DFT results

gaseous Si(NMe2)3(OEt)⁺, doublet, cation of: tris(dimethylamino)(ethoxy)silane; ωB97X-D3(BJ); zero-point vibrational energy 8.770 eV
an isolated pair of neutral In and Pb atoms, lowest electronic state found, head-on collision, by centre-of-mass energy; scalar-relativistic ωB97M-V (remark: not checked against measurements); r_min(E = 300 eV) 1.034 Å; r_min(E = 1000 eV) 0.773 Å; r_min(E = 3000 eV) 0.568 Å
α-cristobalite SiO2(101) with a single-silanol surface concentration of 4.9 × 10¹⁴ cm⁻², reaction O-H* + SiH3(NMe2) → O-SiH3* + HNMe2 (first ligand exchange), slab area 1.63 nm² per cell; transition-state theory on HSE06-D3(BJ)//r2SCAN+rVV10 with a CCSD(T) cluster correction (remark: r2SCAN+rVV10 missed its lab check on barriers); log10 k for the surface reaction of the adsorbed reactant (k in s⁻¹, 300 °C) 7.8; log10 k for the surface reaction of the adsorbed reactant (k in s⁻¹, 400 °C) 8.3
Al at the Σ5 (001) twist grain boundary in fcc Ir, one segregated atom for every 0.74 nm² of boundary; GGA-PBEsol (remark: only its sign in r2SCAN was checked against measurements); ΔW_sep per solute atom (Rice-Wang), solute at the most stable site of either fracture surface, negative for embrittlement -0.38 eV
gas-phase ion-pair formation e⁻ + NiCp(allyl) → NiCp⁺ + allyl⁻ + e⁻; ωB97M-V//ωB97X-D3(BJ) (remark: not checked against measurements); thermochemical threshold at 0 K 9.25 eV
amorphous 3:1:1 indium-gallium-zinc oxide, O atom (bonded to 3 In and 1 Zn; 3.73 Å from the defect) at an O vacancy (charge +2; the missing O was bonded to 1 In and 3 Zn; nearest metals Zn at 2.2 Å, Zn at 2.6 Å, In at 2.7 Å, Zn at 2.7 Å and Zn at 3.3 Å); r²SCAN (remark: not checked against measurements; a learned potential made the glass; without the cell's charged background, about 0.2 eV higher per unit of positive charge; with the core hole its sign may differ); initial-state O 1s core-level binding energy shift relative to the O average in the defect-free film -0.05 eV; initial-state chemical shift of the O 1s XPS binding energy from the same atom's defect-free value -0.02 eV
Cl_ads on free-standing monolayer puckered SnS; r2SCAN+rVV10 (remark: such values missed their lab check); ε(−/+) − E_v 0.60 eV; E_c − ε(−/+) 1.27 eV; (+1/-1) transition level referenced to vacuum -4.35 eV
yttrium-doped wurtzite GaN (16.7% of cation sites), (0001) growth plane, +1% biaxial strain, disorder represented by a single quasi-random Ga40Y8N48 supercell; HSE06 on r2SCAN+rVV10 geometries (remark: this method missed its lab check); calculated VBM–CBM gap (counting any defect levels) 3.01 eV
4H-SiC(0001) slab with every top-layer silicon atom terminated by one OH group, reaction O-H* + MoO2Cl2 → O-MoO2Cl* + HCl, 10 Pa gas pressure, 0.98 nm² cell; transition-state theory on HSE06-D3(BJ)//r2SCAN+rVV10 (remark: r2SCAN+rVV10 missed its lab check on sticking probabilities; a higher saddle may lie on the way; a lower path may exist; on the hexagonally stacked one of this polytype's two terraces); E_a(from adsorbed state, 250 °C) in the Arrhenius rate law 0.54 eV; log k (base 10, k in s⁻¹) for the surface reaction from the adsorbed state at 250 °C 5.1; log10 of the reverse rate constant in s⁻¹ at 250 °C 1.5; base-10 logarithm of the reactive sticking coefficient, 250 °C -7.4
gas-phase reaction [Sr(OMe)2]2 → 2 Sr(OMe)2; a collision-limit estimate on PBE0-D3(BJ) (remark: not checked against measurements); upper bound on log10(k∞/s⁻¹) at 200 °C -5.4; upper bound on log10(k∞/s⁻¹) at 300 °C -1.0; upper bound on log10(k∞/s⁻¹) at 400 °C 2.1
clean Co(0001), ordered monolayer of the phosphonic acid C8H19O3P (R-PO(OH)2 → RPO3* + H2, R = octyl), 3.81 × 10¹⁴ molecules/cm², 1 per cell; rev-vdW-DF2 (remark: this kind of calculation missed its lab check; such changes were mostly too negative); ΔΦ -0.86 eV
InGaZnO4 (amorphous, quench rate = 270 K/ps), H atom (of a hydroxyl; nearest O at 1.016 and 1.57 Å; its O has Ga at 1.91 Å (which has 3 O), In at 2.31 Å (6 O), In at 2.44 Å (5 O)) at interstitial H (charge -1; as a hydroxyl; nearest metals Ga at 2.3 Å, Ga at 2.6 Å, In at 2.9 Å, Ga at 2.9 Å and Zn at 3.0 Å); LAK on r2SCAN geometries (remark: such values missed their lab check, which had only other elements; a learned potential made the glass; metals trap two of the electrons, and in HSE06 such forms are almost never as stable as charge +1; includes a lasting rearrangement of the glass); ²H quadrupolar coupling constant (C_Q) 0.162 MHz; EFG asymmetry parameter η 0.12
pristine W(110) compared to a-SiO2 with a surface OH density of 4.1 per nm², initial uptake of Hf(NO3)4 after the inhibitor aniline (100 Pa; a full layer wherever it stays), precursor supplied at 10 Pa; transition-state theory on r2SCAN+rVV10 (no better than guessing on published processes) (remark: this method missed its lab check on sticking probabilities; first steps on ideal surfaces, not a film's selectivity; one patch of a glass that a learned potential made; the limits are for a further step that takes 1 s or no time; the slab has a lower form; this approach missed its lab check on selectivity; uptake on W(110) is rough); lower limit of the common logarithm of the W(110)-to-SiO2 uptake-rate ratio at 150 °C 0.0; upper limit of the common logarithm of the uptake rate on W(110) divided by that on SiO2, 150 °C 1.8
P-4m2 Si3Ge with 0.694% of the Si atoms replaced by P (2.5×10²⁰ cm⁻³), ordered alloy, periodic array of neutral dopants, site beside 4 Si, at the undoped r2SCAN lattice, site symmetry -42m, no spin-orbit coupling; TASK on r2SCAN geometries (remark: the same calculation in HSE06 missed its lab check; another form is close in energy, and other methods may prefer it); calculated Δ(E_C − E_V) of the pristine host with the same density n of jellium-compensated electrons -0.010 eV
CoSi (cobalt monosilicide) [P213], Ir on the Co site; r2SCAN + defect scattering theory (remark: not checked against measurements; only the initial slope, as a whole at.% may add far less; may not be converged with the cell's size; spin-orbit coupling would change it); Δρ_0/c in the dilute limit 46.4 μΩ cm per at.%
Si (elemental silicon), Y interstitial defect, charge +1, spin 1, about C3v symmetry, nucleus: Si with 4 Si at 2.34 to 2.54 Å and 1 Y at 2.82 Å, 2.82 Å from the atom with the most spin, mean of 3 alike; PBEsol on HSE06 geometries (remark: the ground state is unsure); spin density integrated over the atom's Voronoi cell 0.066 electrons
SiGe (F-43m) with Bi on 6.25% of the Ge sites (1.5×10²¹ cm⁻³), ordered alloy, periodic array of neutral dopants, at the undoped r2SCAN lattice, no spin-orbit coupling; LAK on r2SCAN geometries (remark: not checked against measurements; the sampled k-points may miss some valleys); electron Fermi energy (E_F − E_c) with the donors replaced by host atoms and their electrons compensated by jellium 0.348 eV
gas-phase EI fragmentation pathway HCS + e⁻ → CS + H⁺ + 2e⁻; B2GP-PLYP-D3(BJ)//ωB97X-D3(BJ) (remark: not checked against measurements); thermochemical threshold at 0 K 15.75 eV
Os2Al3 [I4/mmm], randomly placed Os atoms on Al sites, 6.0 per 100 lattice sites, or 10% of the Al sites, begun with parallel moments, atoms at rest, averaged over directions; PBEsol + Kubo-Greenwood (remark: not checked against measurements; over 15% unsure, as the sampled cells differ); residual electrical resistivity of the up-spin subband alone (initial moments taken as spin up) 420 micro-ohm cm; spin-resolved residual resistivity for spin opposite to the starting magnetization 420 micro-ohm cm
interstitial oxygen in amorphous indium zinc oxide (In:Zn = 1:3), charge -2, as an oxide ion, with O bonded to Zn at 1.98 Å, Zn at 2.00 Å, Zn at 2.01 Å, Zn at 2.01 Å; r²SCAN (remark: a learned potential made the glass); wavenumber of the highest harmonic normal mode of the defect in a frozen host 484 cm⁻¹; Bader charge on that O atom -1.28 e
gaseous 1,2,4-triazole, C atom (bonded to H and 2 N; C-N 1.32 to 1.34 Å), isolated molecule; r2SCAN+rVV10; bond distance R(C–H) 1.08 Å
TiN (100), bare, tricarbonyl(1,3-cyclohexadiene)ruthenium adsorbed on a full inhibitor layer of bis(dimethylamino)dimethylsilane (bound by SiMe2(NMe2)2 → SiC4H12N* + C2H6N*; 1.1 per nm²), less one molecule per cell,, 10 Pa gas pressure, 1.78 nm² cell; transition-state theory on optB88-vdW//r2SCAN+rVV10 (remark: not checked against measurements; with estimated vibrations); log10 of the fractional coverage of physisorbed or chemisorbed intact molecules in equilibrium with the gas at 250 °C, not counting reactions -4.3
rutile-structured TiO2 with 1 barium substituted for titanium and 1 missing oxygen atom per 12 formula units, lowest-energy ordering found, stress-free lattice, symmetry P1, ideal rutile axes chosen so that a ≤ b, single domain, mechanically clamped response at 0 K; GGA-PBEsol (remark: the same calculation in r2SCAN+rVV10 missed its lab check; the rutile cell is probably only metastable; the rutile cell is partly reconstructed; the rutile cell can't hold a distortion that may lower it; the cell is polar, so this may be a frozen ferroelectric's response; undoped rutile TiO2 comes out much too soft); average total (electronic + ionic) dielectric constant 79.7; static dielectric tensor component ε_aa 61.0; static relative permittivity along the b axis 67.3; static dielectric tensor component ε_cc 111
surface-bound atomic oxygen on copper (110), most favorable site, 1.8 O atoms nm⁻²; rev-vdW-DF2; smallest of the three oxygen vibration frequencies in the rigid-lattice approximation 282 cm⁻¹; O vibrational frequency (second highest of three modes, frozen lattice) 388 cm⁻¹; highest of the three vibrational frequencies of O (host atoms fixed) 426 cm⁻¹